- monoclinic Te<sub>4</sub>O<sub>11</sub>F<sub>2</sub> (C2/c): r²SCAN modulus of rigidity (G) 54 GPa, modulus of elasticity in tension 124 GPa
- Nd2GeS (I41/amd): r²SCAN+rVV10 V/N 25.9 A^3/atom
- hexagonal Zr<sub>5</sub>SiSb<sub>3</sub> (P6<sub>3</sub>/mcm): r²SCAN+rVV10 formation energy per atom -0.93 eV per atom
- Fe3O2F5 (Cmmm): r²SCAN+U density ρ 3.70 g/cm³, energy relative to the most stable decomposition products 89 meV per atom
- monoclinic LiBr<sub>3</sub> (C2/m): evGW0 from PBE minimum vertical QP gap in eigenvalue-only self-consistent GW with fixed W (evGW0) 3.67 eV
- YFeRh2B2 (P6/mmm): r²SCAN density ρ 8.19 g/cm³, energy relative to the most stable decomposition products 78 meV per atom, cohesive energy 5.93 eV per atom, DOS at the Fermi level 0.35 per eV per atom
- hexagonal aluminium orthoborate (AlBO<sub>3</sub>) (P6<sub>3</sub>22): r²SCAN total magnetic moment per atom 0.00 μB per atom
- AgIn3Te5 (P1): HSE06 total magnetic moment per atom 0.00 μB per atom
- orthorhombic Pb<sub>4</sub>SeBr<sub>6</sub> (Imm2): r²SCAN formation energy per atom -0.97 eV per atom
- orthorhombic ordered Cs<sub>0.5</sub>Li<sub>0.5</sub>F (Cmcm): r²SCAN density ρ 4.24 g/cm³, energy relative to the most stable decomposition products 48 meV per atom, cohesive energy 3.98 eV per atom
- TiCrP (P-62m): PBE density ρ 5.66 g/cm³, energy relative to the most stable decomposition products -151 meV per atom, cohesive energy 5.26 eV per atom, DOS at the Fermi level 0.58 per eV per atom
- orthorhombic W<sub>3</sub>Ta<sub>3</sub>B<sub>2</sub>P<sub>4</sub> (Amm2), ISPIN = 1: PBE V/N 13.8 A^3/atom
- orthorhombic ZrScLiO<sub>4</sub> (Pmc2<sub>1</sub>): the RPA on formation and cohesion (on PBEsol's orbitals) cohesive energy E<sub>coh</sub> from ACFDT-RPA 6.32 eV per atom
- tetragonal copper cobalt tin selenide (Cu<sub>2</sub>CoSnSe<sub>4</sub>) (I-42m): PBE computed bandgap 0.00 eV
- rhombohedral LiSbS<sub>2</sub> (R-3m): r²SCAN V/N 20.4 A^3/atom
- BaLuFe3O7 (P312): r²SCAN total magnetic moment per atom 0.00 μB per atom